Simulation summary

Formula & Space group & Case & Functional & Remark & Result \\
\hline
isolated neutral V–Ta diatomic system & - & head-on impact, CM-frame energies, lowest electronic state obtained & scalar-relativistic CCSD(T) & not checked against measurements; lacks spin-orbit coupling, which matters here; less sure, as one determinant describes the pair poorly & apsis of the collision at 1 eV 1.610 Å; apsis of the collision at 3 eV 1.545 Å; apsis of the collision at 10 eV 1.419 Å \\
zinc-blende gallium monophosphide & - & substitutional carbon on the gallium site (CGa), 1E20 defects/cm3 of charge -1, C relaxes away from the ideal site, phonon scattering by carriers not included & PBEsol (partly with r2SCAN force constants) + T-matrix and Boltzmann transport & the same calculation in r2SCAN missed its lab check on dopants that give free carriers; the defect's scattering is probably a little low; from a small supercell, whose images affect the defect strongly & average inverse relaxation time for phonon-defect scattering at 0.5 THz 0.031 ns⁻¹; average inverse relaxation time for phonon-defect scattering at 1 THz 0.61 ns⁻¹; average inverse relaxation time for phonon-defect scattering at 1.5 THz 4.9 ns⁻¹; average inverse relaxation time for phonon-defect scattering at 2 THz 38 ns⁻¹; average inverse relaxation time for phonon-defect scattering at 3 THz 72 ns⁻¹ \\
amorphous In-Zn oxide (In:Zn = 5:1) & - & In atom (bonded to 6 O; 2.88 Å from the defect) at interstitial H (charge -1; as a hydroxyl; nearest metals In at 2.7 Å, In at 2.8 Å, In at 2.8 Å, In at 2.8 Å and In at 2.9 Å) & r2SCAN & such values missed their lab check, which had only other elements; a learned potential made the glass; metals trap two of the electrons, and in HSE06 such forms are almost never as stable as charge +1; includes a lasting rearrangement of the glass & ¹¹⁵In quadrupolar coupling constant C_Q 290 MHz; EFG asymmetry parameter η 0.70 \\
the gas-phase dissociative electron attachment e⁻ + ZnEt2(OH2) → ZnEt(OH2) + C2H5⁻ & - & - & ωB97M-V//ωB97X-D3(BJ) & not checked against measurements & 0 K thermochemical threshold energy 3.17 eV \\
a-InGaZnO$_{4}$ (cooling rate 3 K/ps) & - & O atom (bonded to 2 In and 1 Ga; 1.84 Å from the defect) at an O vacancy holding two H (charge +2; as one H on metal and a hydroxyl; the missing O was bonded to 3 Ga; nearest metals Ga at 1.6 Å, Ga at 2.1 Å, Ga at 2.7 Å, Ga at 2.9 Å and In at 3.4 Å) & r2SCAN & such values missed their lab check; a learned potential made the glass; includes a lasting rearrangement of the glass & C_Q(¹⁷O) -5.23 MHz; EFG asymmetry parameter η 0.38 \\
bare W(110) slab & - & reaction HfCp(NMe2)3 → Hf(C5H5)(NMe2)2* + NMe2* (HfCp(NMe2)3 = (cyclopentadienyl)tris(dimethylamido)hafnium) at a full inhibitor layer of benzaldehyde (bound by benzaldehyde → C7H5O* + ½ H2; 2.0 per nm²), 1.48 nm² supercell & optB88-vdW//r2SCAN+rVV10 & not checked against measurements; from a constrained structure, not a true saddle; the inhibitors move aside, over an unknown barrier & energy of the transition state with respect to the separated reactants 2.18 eV; reaction barrier from the adsorbed state 3.20 eV; TS energy on the inhibited surface relative to that on the uninhibited surface, each at its best site 4.42 eV \\
*Ir(CH$_{2}$CHCH$_{2}$)$_{3}$ → *Ir(CH$_{2}$CHCH$_{2}$)$_{2}$(CH$_{2}$CCH$_{2}$) + *H over Ir(211) & - & - & harmonic transition-state theory on r2SCAN+rVV10//rev-vdW-DF2 & the same calculation in rev-vdW-DF2 missed its lab check on barriers & log10 of the forward rate constant in s⁻¹ at 200 °C 1.9; log10 of the forward rate constant in s⁻¹ at 300 °C 3.8; log10 of the forward rate constant in s⁻¹ at 400 °C 5.1; log10 k$_{b}$ (s⁻¹ per site, unit coverages) at 300 °C -5.1; log₁₀ of the surface reaction probability per collision from the gas phase at 300 °C 0.0 \\
hafnium zirconate (HfZrO$_{4}$) & #7 & hydrogen–aluminum defect pair (H$_{\mathrm{i}}$–Al$_{\mathrm{Hf}}$), polar orthorhombic phase, Hf and Zr in alternate (001) planes, charge -2, C1 symmetry, local vibrational mode: the 3rd highest of 3 & r2SCAN & - & H→D isotope shift of the defect's harmonic vibrational frequency -280.7 cm^-1; harmonic isotopic frequency ratio ω_H/ω$_{D}$ (D substituted for the H atom of the defect) 1.347; harmonic isotopic shift on replacing ¹⁶O with ¹⁸O at a site 2.28 Å from the defect's H -1.8 cm^-1 \\